Simulation summary

Q: What does r2SCAN give for the Mg-Ga-Bi compound Mg<sub>14</sub>GaBi (space group Amm2, orthorhombic)?
A: The gallium 4s density of states at the Fermi energy per eV per gallium atom is 0.066, the gallium 4p density of states at the Fermi energy per eV per gallium atom is 0.43, the bismuth 6s density of states at the Fermi energy per eV per bismuth atom is 0.036 and the bismuth 6p density of states at the Fermi energy per eV per bismuth atom is 0.25.

Q: What does r2SCAN give for the Nb-Be compound Nb<sub>3</sub>Be<sub>2</sub> (space group P4/mbm, tetragonal)?
A: The niobium 4d density of states at the Fermi energy per eV per niobium atom is 0.98.

Task: estimate the r2SCAN result for Hf6MnPt2 (space group Amm2).
Answer: hafnium 5d density of states at the Fermi energy per eV per hafnium atom 1.03, manganese 3d density of states at the Fermi energy per eV per manganese atom 0.74 and platinum 5d density of states at the Fermi energy per eV per platinum atom 0.22

Task: estimate the r2SCAN result for Pd<sub>8</sub>As<sub>2</sub>Se (space group C2/m, monoclinic).
Answer: palladium 4d density of states at the Fermi energy per eV per palladium atom 0.40, arsenic 4s density of states at the Fermi energy per eV per arsenic atom 0.11, arsenic 4p density of states at the Fermi energy per eV per arsenic atom 0.45 and selenium 4p density of states at the Fermi energy per eV per selenium atom 0.77

Q: What does r2SCAN give for the Ca-Al compound CaAl<sub>3</sub> (space group R-3m, rhombohedral)?
A: The calcium 3d density of states at the Fermi energy per eV per calcium atom is 0.35 and the aluminum 3p density of states at the Fermi energy per eV per aluminum atom is 0.29.

Q: What does r2SCAN give for Co<sub>6</sub>Ge<sub>2</sub>C (space group P4/mmm, tetragonal)?
A: The cobalt 3d density of states at the Fermi energy per eV per cobalt atom is 0.56, the germanium 4s density of states at the Fermi energy per eV per germanium atom is 0.052, the germanium 4p density of states at the Fermi energy per eV per germanium atom is 0.17 and the carbon 2p density of states at the Fermi energy per eV per carbon atom is 0.077.

Q: What does r2SCAN give for CaPd<sub>4</sub>As<sub>2</sub> (calcium palladium arsenide) (space group Cmmm, orthorhombic)?
A: The calcium 3d density of states at the Fermi energy per eV per calcium atom is 0.26, the palladium 4d density of states at the Fermi energy per eV per palladium atom is 0.31, the arsenic 4s density of states at the Fermi energy per eV per arsenic atom is 0.029 and the arsenic 4p density of states at the Fermi energy per eV per arsenic atom is 0.40.

Task: estimate the r2SCAN result for Ta2Nb5Pd2 (space group P-1).
Answer: tantalum 5d density of states at the Fermi energy per eV per tantalum atom 0.82, niobium 4d density of states at the Fermi energy per eV per niobium atom 0.93 and palladium 4d density of states at the Fermi energy per eV per palladium atom 0.37

Q: What does r2SCAN give for the W-Fe compound W<sub>8</sub>Fe (space group I4/mmm, tetragonal)?
A: The tungsten 5d density of states at the Fermi energy per eV per tungsten atom is 0.26 and the iron 3d density of states at the Fermi energy per eV per iron atom is 0.23.

Q: What does r2SCAN give for VPdSi (vanadium palladium silicide) (space group Pnma, orthorhombic)?
A: The vanadium 3d density of states at the Fermi energy per eV per vanadium atom is 0.19, the palladium 4d density of states at the Fermi energy per eV per palladium atom is 0.042 and the silicon 3p density of states at the Fermi energy per eV per silicon atom is 0.040.

Q: What does r2SCAN give for the In-Ga compound InGa<sub>4</sub> (space group I4/mmm, tetragonal)?
A: The indium 5s density of states at the Fermi energy per eV per indium atom is 0.19, the indium 5p density of states at the Fermi energy per eV per indium atom is 0.23, the gallium 4s density of states at the Fermi energy per eV per gallium atom is 0.075 and the gallium 4p density of states at the Fermi energy per eV per gallium atom is 0.24.

Task: estimate the r2SCAN result for the Fe-Pt compound FePt<sub>4</sub> (space group R-3m, rhombohedral).
Answer: iron 3d density of states at the Fermi energy per eV per iron atom 0.61 and platinum 5d density of states at the Fermi energy per eV per platinum atom 0.93